Q: What does VASP (PBEsol) give for a crystal of GaAs grown at anion share 0.5 and a temperature of 875 °C, with silicon doping of 10^19 per cm³?
A: The log10 of the holes per cm³ is 18.23, the log10 of the compensating charge per cm³ is 18.62, the log10 of the solubility per cm³ is 20.03 and the supersaturation is -0.235 eV.